Computed values

a-InGaZnO4 (low density, 5.53 g/cc), O atom (bonded to 1 Ga and 2 Zn at 1.80 to 1.95 Å), sample 5, generated by quenching, no defect introduced
functional: HSE06 on r2SCAN geometries
remark: such values missed their lab check; a learned potential made the glass
electric quadrupole coupling constant C_Q of the O-17 nucleus: 5.31 MHz